[DFT-PBE] YIn2N3 (P-3m1): bulk modulus B = 156 GPa
[GFN1-xTB (tight binding)] Ge3C5 (P-43m): bulk modulus B = 215 GPa
[GFN1-xTB (tight binding)] 2H-GaAs: bulk modulus B = 55 GPa; vs measured: GaAs (cubic, F-43m): bulk modulus 75 GPa
[GFN1-xTB (tight binding)] ordered AlP0.4As0.6 (R3m): bulk modulus B = 68 GPa
[DFT-PBE] La4N2Se3 (Pnnm): bulk modulus B = 56 GPa
[DFT-PBEsol] TaNbSb2 (Imm2): bulk modulus B = 143 GPa
[DFT-PBEsol] Pt: bulk modulus B = 290 GPa; vs measured: bulk modulus 273 GPa (300 K, isothermal, fitted with high-temperature data, X-ray diffraction compression)
[PBEsol+D3(BJ)] GaAl3N4 (P-43m): bulk modulus B = 208 GPa
[RPBE] ScYN2 (P4/mmm): bulk modulus B = 166 GPa
[SevenNet-l3i5 (machine-learned potential)] Sc2GaAl3N6 (Cm): bulk modulus B = 166 GPa
[PET-OMat-S (machine-learned potential)] MoNbCN (P4/mmm): bulk modulus B = 302 GPa
[rigid-ion Morse (force field)] Zr2TiSiO8 (Cmm2): bulk modulus B = 256 GPa